Calculated properties

We ran ωB97M-V//ωB97X-D3(BJ) on the gas-phase abstraction Ir(EtCp)(chd) + CH3 → Ir(cyclo[C(CH2CH2)CHCHCHCH])(chd) + CH4 (chd: 1,3-cyclohexadiene) (remark: this method missed its lab check on activation energies) and found that its activation enthalpy at 298 K (from separated reactants, doublet path) is 56.2 kJ/mol.
When the gas-phase formation of Hf(NH2NH)Cl3 and HCl from HfCl4 and N2H4 by protonolysis is calculated with PW6B95-D3(BJ)//ωB97X-D3(BJ) (remark: the same calculation in ωB97M-V missed its lab check on activation energies; the saddle lies below the separated products), the activation enthalpy at 298 K (from separated reactants, singlet path) is 14.3 kJ/mol.
When the gas-phase silylation Si(CH3)3(N(CH3)2) + Si2H6 → CH3N(CH3)Si(CH3)2SiH3 + SiH3CH3 is calculated with PBE0-D3(BJ)//ωB97X-D3(BJ) (remark: not checked against measurements), the activation enthalpy at 298 K (from separated reactants, singlet path) is 313.4 kJ/mol.
When the vapor-phase exchange reaction of Co(CH2CHCH2)(CO)3 with SiH3N(CH3)2 yielding Co(N(CH3)2)(CO)3 and SiH3CH2CHCH2 is calculated with ωB97M-V//ωB97X-D3(BJ) (remark: not checked against measurements), the activation enthalpy at 298 K (from separated reactants, triplet path) is 161.1 kJ/mol.